Crystal	Symmetry	System	Theory	Remark	Result
monoclinic HfO2	No. 14	hydrogen–nitrogen complex (H_{i}–N_{O}), O site type: 3 × Hf at mean 2.08 Å, spin polarization 0 μB at q = +2 and 1 μB at q = +1	DD-r2SCAN + one-dimensional multiphonon theory with HSE06 coupling	a lower electronic state was found; one charge is never the lowest (negative U); the carrier changes its orbital on the way; one vibration describes it poorly; the host also self-traps holes; such values missed their lab check badly, and real capture can be far faster	hole capture cross section by direct multiphonon emission at room temperature for the defect in charge state +1 1.3e-20 cm²
zinc-blende GaAs	F-43m	interstitial Ir, net spin 2 μB at charge +1 and 1 μB at charge 0, in a metastable form at charge +1	HISS + one-dimensional multiphonon theory with HSE06 coupling	the spin is unsure; from an extrapolated curve; such values missed their lab check badly, and real capture can be far faster	hole capture cross section by direct multiphonon emission at room temperature for the defect in charge state 0 4.9e-15 cm²
hafnon (HfSiO4)	-	vacant oxygen site (Va_{O}), M_tot = 0 μ_B at q = -2, M_tot = 1 μ_B at q = -3	HISS + one-dimensional multiphonon theory with HSE06 coupling	the spin is unsure; a lower electronic state was found; the repulsion is overstated; such values missed their lab check badly, and real capture can be far faster	direct non-radiative multiphonon capture cross-section for electrons at room temperature, defect initially in charge state -2 4.9e-23 cm²
Si	-	carbon–gallium complex (C_{i}–Ga_{Si}), total magnetic moment 1 μB for q = 0 and 0 μB for q = -1, metastable configuration at q = -1	HSE06 + one-dimensional multiphonon theory	such values missed their lab check badly, and real capture can be far faster	direct non-radiative multiphonon capture cross-section for electrons at room temperature, defect initially in charge state 0 7.7e-15 cm²; direct non-radiative multiphonon capture cross-section for electrons at 150 K, defect initially in charge state 0 1.2e-14 cm²; direct non-radiative multiphonon capture cross-section for electrons at 450 K, defect initially in charge state 0 5.6e-15 cm²; electron capture coefficient Cn at room temperature by direct multiphonon capture, initial charge state 0 1.6e-07 cm³/s; Ea of the electron capture cross section around 300 K, defect initially in charge state 0 -0.02 eV